DFT results

Nb₇Ru₆B₈ in P6/m, #175, gallium-on-boron substitution (6-fold site), 1 out of 16 / r²SCAN / density of states within about 0.4 eV of the Fermi level 0.418 states/eV per atom
Rh₂CoSe₆ in C2/m, #12, (110)-oriented surface, d_slab = 10.7 Å / PBEsol / theoretical band gap 0.00 eV
gallium(III) nitride in P4₂/mnm, #136 / r²SCAN50 / theoretical widest gap near the Fermi level 6.100 eV / theoretical gap between filled and empty levels 6.100 eV; vs measured: GaN (wurtzite, P63mc): band gap 3.39 eV (298 K)
ZrPdSi in Pnma, #62, indium-on-palladium substitution, 1 out of 8 / rev-vdW-DF2 (remark: doubtful: it includes the strain energy of another functional's geometry) / substitution energy 2.47 eV
YZr₂Zn₉ in C2/m, #12, tantalum-on-zirconium substitution, 1 out of 6 / GAM (remark: doubtful: it includes the strain energy of another functional's geometry) / substitution energy 0.95 eV
Sr2AcYO4I2 in Amm2 / r²SCAN / formation energy -3.12 eV/atom
tetrataenite (FeNi), (110)-oriented surface, d_slab = 8.7 Å / mBEEF / theoretical band gap 0.00 eV
NiAs-type AlAs in P63/mmc, Na substituting for Al, 1 in 18 / HSE06 / density of states within about 0.4 eV of the Fermi level 0.276 states/eV per atom
Pu₅Os₃ in C2/c, #15, hafnium-on-plutonium substitution (6-fold site), 1 out of 20 / PBEsol / density of states within about 0.4 eV of the Fermi level 2.745 states/eV per atom / spin polarisation near the Fermi level 75.40 % / net spin moment of the cell 91.24 μB / largest spin moment on one atom 4.563 μB
SbAs₃Te₆ in P2₁/m, #11, silicon-on-antimony substitution, 1 out of 4 / rVV10 (remark: doubtful) / substitution energy 0.83 eV
LaAu₃In₄ in P4/mmm, #123, palladium-on-gold substitution (5-fold site), 1 out of 12 / r²SCAN / density of states within about 0.4 eV of the Fermi level 0.418 states/eV per atom
Sr₅Mg in P-62m, #189, (10-10)-oriented surface, d_slab = 6.1 Å / r²SCAN / work function 2.61 eV